With r2SCAN+U, we obtain for ZnNiSnO4 [Imma] (at 300 K) a median free path of the heat carriers of 220 nm, a median group velocity vg of the heat carriers of 3.4 km s⁻¹ and a median lifetime of heat-carrying phonons of 50 ps.
Calculations on MgMnGe2O6 [C2/c] (at 600 K) with r2SCAN+U yield a median free path of the heat carriers of 27 nm, a median group velocity vg of the heat carriers of 3.4 km s⁻¹ and a median lifetime of heat-carrying phonons of 6.0 ps.